compound, symmetry, system, theory, electron work function [eV]
(10-10) NiCuSb2 surface, P-3m1, spin polarisation off, DFT-r2SCAN, 4.6